DFT results

BaSr₄Ca₂ (C2/m) by r2SCAN → modulus of rigidity (G) 5.3 GPa, elastic modulus 13.8 GPa, Poisson's coefficient ν 0.31, ρ 2.52 g cm⁻³, B 12.1 GPa, A^U 8.3